Simulation summary

PBEsol on r2SCAN+rVV10 geometries gives a free-standing (100) film of 6 cation layers cut from polar orthorhombic (Pca21) HfO2 (polar axis c, 1×2 cell, bare, doped with 1 Al for Hf and 1 interstitial H per 51 Å² cell, dopants in the outermost cation layer) (remark: not checked against measurements; the doped film is only metastable) a dissolution energy of aluminium from α-alumina and H₂O, with monoclinic HfO₂ as by-product of -1.055 eV per Al and a dopant-induced shift in the vacuum-level step ΔE_vac (dopant side minus far side) of -0.20 eV.